ordered Hf0.5Zr0.5Ni2In (space group P-6m2); r2SCAN; theoretical band gap 0.00 eV
NaCu2U2S6 (sodium copper uranium sulfide) (space group P-1); HSE06; theoretical band gap 0.28 eV
BaSrTaN3 (space group C2/c); HSE06; theoretical band gap 2.29 eV
KBa2Ni2F9 (potassium barium nickel fluoride) (space group R3m); r2SCAN+U; theoretical band gap 5.24 eV
Er8CoGa3 intermetallic (space group P63mc); r2SCAN (remark: 4f levels left out); theoretical band gap 0.00 eV
NH4InCl4 (space group I41/a); r2SCAN+rVV10; theoretical band gap 4.21 eV
La3RhGe2 (lanthanum rhodium germanide) (space group Pnma); HSE06; theoretical band gap 0.00 eV
Rb2KTlBr6 (rubidium potassium thallium bromide) (space group P21/c); r2SCAN+rVV10; theoretical band gap 2.20 eV
Rb4TlLa3S8 (rubidium thallium lanthanum sulfide) (space group R-3m); HSE06; theoretical band gap 1.16 eV
Sr2CuNpS5 (strontium copper neptunium sulfide) (space group Cmc21); HSE06; theoretical band gap 0.60 eV
CeTlP2Se6 (space group P21/c); HSE06; theoretical band gap 2.52 eV
PaV(PO4)2 (space group P-3m1); HSE06; theoretical band gap 2.06 eV
LuF3 (lutetium fluoride) (space group Pm-3m); HSE06; theoretical band gap 8.97 eV
Ag2PdBr2Cl2 (space group Cmce); r2SCAN+rVV10; theoretical band gap 0.88 eV
Rb2TlPuSe4 (space group P2/m); HSE06; theoretical band gap 0.00 eV
Ni2AuSe3 (nickel gold selenide) (space group P-3m1); HSE06; theoretical band gap 0.00 eV